We ran r2SCAN with HSE06 band edges on Ni on Sr's site in cubic SrTiO3 (space group Pm-3m) (remark: The perfect crystal gains by a distortion that a defect or a carrier set off in another calculation, so it is probably unstable at 0 K, and these numbers are for the undistorted form) and found that its transition level ε(+/2+) measured from the VBM is 0.65 eV, its transition level ε(+/2+) measured down from the CBM is 2.69 eV, its transition level ε(0/+) measured from the VBM is 1.60 eV, its transition level ε(0/+) measured down from the CBM is 1.74 eV, its transition level ε(−/0) measured from the VBM is 2.83 eV and its transition level ε(−/0) measured down from the CBM is 0.50 eV.
We ran r²SCAN on a (001)-oriented Zr₄NiN₂ surface (space group Cmcm, orthorhombic) (ZrNi-terminated, with Zr beneath and, on the other side, Zr-terminated, with N beneath) and found that its mean surface energy γ is 2.30 J m-2 and its tensile surface stress averaged over both faces and all in-plane directions is 2.4 N/m.
When a random substitutional alloy of CuIn₀.₇₃₃Rh₀.₂₆₇O₂ (space group R3̄m, rhombohedral) is calculated with r²SCAN, the mixing enthalpy is 2.9 meV/atom, the Ω (regular solution model) is 0.060 eV per shared site, the density is 6.56 g/cm3 and the volume in excess of the Vegard's law prediction is 0.0 %.
When a (100)-oriented Sr₂MnGe₂O₇ surface (space group P4̄2₁m, tetragonal) (O-terminated, with Sr beneath, from the bulk band edges) is calculated with HSE06, the ionisation energy is 6.50 eV.
We ran r2SCAN with HSE06 band edges on a N vacancy in ScWN₃ (space group R3c, rhombohedral) (at the chemical potentials of the host's decomposition phases) (remark: further charges may be stable) and found that its formation energy (E_F = E_g/2) is -0.21 eV.
We ran HSE06 on Ga on Zr's site next to Ta on Zr's site in monoclinic ZrO2 (space group P21/c) (remark: the host may rearrange around Ga_Zr–Ta_Zr(+2); the host may rearrange around Ga_Zr(+2)) and found that its binding energy E_b for Fermi level at the host's own trapped hole's level (energy released on pairing) is -0.06 eV.
When a (112)-oriented LaAg₂Si₂ surface (space group I4/mmm, tetragonal) (Si-terminated, with LaAg₂ beneath) is calculated with r²SCAN, the electron work function is 4.02 eV.
When Ag₂HgSiS₄ (space group I4̄2m, tetragonal) is calculated with r2SCAN with HSE06 band edges, the p-type limit of E_F − E_V is 0.36 eV and the depth of the n-type pinning level below E_C is 0.43 eV.